cubic Na3PSe4 [I-43m], share: 21 by PBE0 with 21% exact exchange => band gap calculated using PBE0 with 21% Hartree–Fock exchange 2.53 eV